Simulation summary

Crystal & Space group & System & Method & Remark & Result \\
\hline
zincblende GaP & No. 216 & P$_{Ga}$, net spin 0 μB at charge +2 and 1 μB at charge +1 & HSE06 & - & transition level ε(+/2+) measured from the VBM 1.10 eV; transition level ε(+/2+) measured down from the CBM 1.16 eV \\
Si & No. 227 & Si-site Ta impurity at the 90-degree Shockley partial dislocation, Burgers vector 1/6⟨112⟩, line along ⟨110⟩, glide plane (111), core structure: glide set, with the single-period reconstruction, one defect per 15.4 Å of line & HSE06 on r2SCAN geometries & not checked against measurements & stable q (core site, E$_{F}$ − E$_{V}$ = E$_{g}$/2) 0.00 e; stable q (bulk site, E$_{F}$ − E$_{V}$ = E$_{g}$/2) 0.00 e; Fermi level above the bulk VBM at which the defect at the core changes between charge states +1 and 0 0.32 eV; Fermi level above the bulk VBM at which the defect at the core changes between charge states 0 and -1 0.67 eV; ε(+1/0) − E$_{VBM}$ in the bulk 0.36 eV; ε(0/-1) − E$_{VBM}$ in the bulk 0.81 eV \\